Simulation summary

Calculations on the S(Ga)⁰ defect in a sheet of GaS (36-atom simulation cell) with r²SCAN+rVV10 yield a highest spin moment of any atom of 0.365 μ_B.
With DFT (LDA), we obtain for the (010) surface of Cd2HgS2Se (Cm) (6.2 Å film) an ionization energy of 5.81 eV.